Simulation summary

Formula; System; Method; Remark; Initial-state Al 2p binding-energy shift caused by the defect (one atom 3.0 Å from the defect's centre, the lower in value of 2 sorts there) [eV]; Initial-state Al 2p binding-energy shift caused by the defect (one atom 3.0 Å from the defect's centre, the higher in value of 2 sorts there) [eV]; Initial-state O 1s binding-energy shift caused by the defect (one atom 3.0 Å from the defect's centre) [eV]; Initial-state O 1s binding-energy shift caused by the defect (one atom 3.1 Å from the defect's centre) [eV]; Initial-state In 3d binding-energy shift caused by the defect (one atom 3.3 Å from the defect's centre) [eV]; Initial-state O 1s binding-energy shift caused by the defect (one atom 3.3 Å from the defect's centre) [eV]
non-crystalline Al2O3 layer over a non-crystalline In3GaZn2O8 underlayer; "C on O's site with added H (charge +7; 0.6 Å into the amorphous In3GaZn2O8 from the interface; nearest its centre are O at 0.9 Å, H at 1.1 Å and C at 1.1 Å) in a stack"; PBEsol on HSE06 geometries; "atoms' shifts narrowly missed their lab check; one small model of the interface; includes a wider rearrangement of the stack; an unsure alignment; atoms move off their sites"; 0.75; 0.84; 1.52; 1.00; 1.19; 0.77